Computed values

| Compound | Symmetry | Functional | Result |
|---|---|---|---|
| Y3Sc4Zr3Rh6B14 | P6/mmm | r2SCAN meta-GGA | magnetic moment per atom 0.00 μB per atom |
| V2AuGe | I4/mmm | PET-OMat, harmonic, on a structure that the potential relaxed and DFT didn't | lowest zone-center optical phonon frequency (MLIP, imaginary shown as negative) 131 1/cm; maximum phonon frequency at Γ from a machine-learned interatomic potential (no NAC) 268 1/cm; lowest phonon frequency at cell-doubling wavevectors from a machine-learning potential (negative if imaginary) 64 1/cm; frequency of the most unstable phonon mode with a machine-learned interatomic potential (negative, or 0 if all modes are stable) 0 1/cm; highest phonon frequency from a machine-learned interatomic potential 289 1/cm; mean phonon frequency ⟨ω⟩ (MLIP) 167 1/cm |
| LaGaAl | P63/mmc | r2SCAN meta-GGA | magnetic moment per atom 0.00 μB per atom |
| Be9BO9N | Pmm2 | r2SCAN meta-GGA | bulk elastic modulus 237 GPa |
| V3PdSb3 | P3112 | r²SCAN+rVV10 | E_form -0.24 eV per atom |
| Pd3Ge2 | Cmcm | r²SCAN+DMFT at 600 K with a fixed double counting | minimum of the magnetic-ion character at the VBM and at the CBM (DMFT, 0 if gapless or if the gap is set by a wide band) 0.00 % |
| CoScVS4 | C2/m | r²SCAN+rVV10 | mass density 3.84 g/cm³; energy above the convex hull of competing phases 230 meV per atom; cohesive energy Ec 4.94 eV per atom; density of states at the Fermi level 0.21 per eV per atom |
| P2SeS4 | C2 | r2SCAN meta-GGA | average volume per atom 26.0 Å^3/atom |